DFT results

RPBE gives Al occupying Ni sites at an asymmetric grain boundary in CsCl-type NiAl (Σ = 27, misorientation 35.4°, boundary planes (1 -4 1) and (-11 -4 5)) (lowest arrangement found, 7.66 antisite atoms per nm²) (remark: not checked against measurements; may depend on the cell's size) a segregation energy averaged over the antisite atoms (from a substitutional site in bulk NiAl, negative = favourable) of -1.08 eV.